First-principles data

| crystal | case | method | remark | result |
|---|---|---|---|---|
| Al on Si's site near the interface of SiO2 on the polar faces of Al0.25Ga0.75N | 1.9 Å into the amorphous SiO2 from interface 2, the N face, (000-1), of Al0.25Ga0.75N against SiO2, at a site bonded to 1 N + 3 O | r²SCAN | one site in one model; includes a wider rearrangement of the stack; involves a charge at which the stack's own anions bond to each other; the same calculation in HSE06 missed its lab check | effective correlation energy U (negative for negative-U behavior), charge state 0 0.54 eV |
| V_As close to the interface of Al$_{2}$O$_{3}$ and As-terminated In$_{0.5}$Ga$_{0.5}$As(001) | 3.8 Å into the In0.5Ga0.5As from interface 1, the upper As-terminated (001) face of In0.5Ga0.5As against Al2O3, at a site bonded to 2 Ga + 2 In | HISS | one site in one model; includes a wider rearrangement of the stack; the same calculation in HSE06 missed its lab check | effective correlation energy U (negative for negative-U behavior), charge state +2 -0.75 eV; effective correlation energy U (negative for negative-U behavior), charge state +1 1.31 eV |
| O-vacancy defect near the interface between HfO$_{2}$ and GaAs(110) | 0.0 Å into the GaAs from interface 1, the upper (110) face of GaAs against HfO2, at a site bonded to 1 Ga + 1 Hf | TASK | one site in one model; the same calculation in HSE06 missed its lab check | effective correlation energy U (negative for negative-U behavior), charge state +1 -0.11 eV; effective correlation energy U (negative for negative-U behavior), charge state 0 1.39 eV; effective correlation energy U (negative for negative-U behavior), charge state -1 0.12 eV |
| W on Hf's site near the interface of amorphous HfO2 on monolayer WS2 | 2.3 Å into the amorphous HfO2 from interface 1, at a site bonded to 6 O | HSE06+D3(BJ) | one site in one model; not converged with the cell's size; this method missed its lab check | effective correlation energy U (negative for negative-U behavior), charge state +1 0.26 eV |